First-principles data

Ru<sub>2</sub>Si in Pnma, #62, off-center substitutional O at the Ru site, Wyckoff 4c site of Ru, shortest interatomic distance 2.44 Å (to Si) by RPBE + defect scattering theory (remark: not checked against measurements; another form has nearly the same energy) → isotropic average of the dilute-limit defect resistivity per at.% 54.2 μΩ cm per at.%
LaAl<sub>2</sub> in Fd-3m, #227, Cl dopant on a La site by r2SCAN + defect scattering theory (remark: not checked against measurements) → specific residual resistivity (dilute limit) 52.7 μΩ cm per at.%